{"compound": "ZnF2(110) with one added ZnF2 unit", "system": "ligand transfer F* + TiCl4 → Cl* + TiFCl3, which hands Cl to the added Zn atom (originally bonded to 5 F), surface area of 1.65 nm² per cell", "method": "RPBE//r2SCAN+rVV10", "remark": "not checked against measurements", "energy of the lowest-energy bound state located relative to the separated reactants [eV]": -0.55}
{"compound": "GaF3(01-12) at its fivefold site", "system": "ligand transfer F* + SiCl4 → Cl* + SiFCl3, which hands Cl to a top Ga atom (originally bonded to 5 F), 2.01 nm² cell", "method": "ωB97M-V//r2SCAN+rVV10", "remark": "not checked against measurements", "energy of the lowest-energy bound state located relative to the separated reactants [eV]": -1.76, "reaction energy from the most strongly bound state found to the separated products [eV]": 0.97}
{"compound": "fivefold site on the (100) surface of ScF3", "system": "ligand transfer F* + TiCl4 → Cl* + TiFCl3, which hands Cl to a top Sc atom (originally bonded to 5 F), surface area of 1.62 nm² per cell", "method": "RPBE//r2SCAN+rVV10", "remark": "not checked against measurements", "energy of the lowest-energy bound state located relative to the separated reactants [eV]": -0.08, "reaction energy from the most strongly bound state found to the separated products [eV]": 0.16}
{"compound": "fluorinated m-HfO2(-111) with 18.3 F/nm²", "system": "ligand transfer F* + AlCl3 → Cl* + AlFCl2, which hands Cl to a top Hf atom (originally bonded to 5 F and 3 O), surface area of 1.31 nm² per cell", "method": "HSE06-D3(BJ)//r2SCAN+rVV10", "remark": "not checked against measurements; the starting site has a lower form; the surface is metastable, as it has a lower form", "energy of the lowest-energy bound state located relative to the separated reactants [eV]": -1.89}
{"compound": "amorphous AlF3", "system": "ligand transfer F* + SiHCl(CH3)2 → Cl* + SiHF(CH3)2, which hands Cl to a top Al atom (originally bonded to 5 F), 1.39 nm² cell", "method": "r2SCAN+rVV10", "remark": "not checked against measurements; one site of one small amorphous model", "energy of the lowest-energy bound state located relative to the separated reactants [eV]": -1.57, "reaction energy from the most strongly bound state found to the separated products [eV]": 1.51}
{"compound": "HfF4 (100) surface", "system": "ligand transfer F* + BCl3 → Cl* + BFCl2, which hands Cl to a top Hf atom (originally bonded to 6 F), surface area of 1.52 nm² per cell", "method": "HSE06-D3(BJ)//r2SCAN+rVV10", "remark": "not checked against measurements", "energy of the lowest-energy bound state located relative to the separated reactants [eV]": -0.97, "reaction energy from the most strongly bound state found to the separated products [eV]": 0.58}
{"compound": "β-Ga2O3(010) slab with a fluorinated surface holding 11.6 F per nm²", "system": "ligand transfer F* + BCl3 → Cl* + BFCl2, which hands Cl to a top Ga atom (originally bonded to 3 F and 2 O), surface area of 1.37 nm² per cell", "method": "r2SCAN+rVV10", "remark": "not checked against measurements; the surface is metastable, as it has a lower form", "energy of the lowest-energy bound state located relative to the separated reactants [eV]": -1.93}